First-principles data

Ge3Si5 in R3m, +1.6% uniaxial strain along [0001], other dimensions held by DFT (LDA) → theoretical minimum direct energy gap 0.649 eV
ordered Rb₁.₅K₀.₅Se in P4̄m2 by PET-MAD-S 1.6 (machine-learned potential) → lowest zone-centre optic mode frequency (negative when imaginary) 53.95 cm-1